Computed values

rev-vdW-DF2 run on alpha-cristobalite SiO2 (101) surface carrying 4.9 × 10¹⁴ single silanols/cm², band of the C-C stretch of CH3 bonded to C (mixed with the rock of CH3 bonded to C; bend of CH bonded to two C and Ru; one mode per cell) at the reacting site after the step O-H* + Ru(EtCp)(dmpd) → O-Ru(EtCp)* + Hdmpd (dmpd = 2,4-dimethylpentadienyl), 1.6 nm² surface cell (remark: the product may have lower forms) finished: d_avg of the bonds involved in the stretching mode = 1.530 Å
rev-vdW-DF2 run on otherwise H-saturated Si(110) surface, band of the antisymmetric Si-H stretch of SiH3 bonded to Si (one mode per cell) at the reacting site after the step Si2H6(g) → Si2H5* + H* (at two bonded surface atoms (bare Ge and bare Ge)), 1.3 nm² surface cell (remark: the product may have lower forms) finished: d_avg of the bonds involved in the stretching mode = 1.495 Å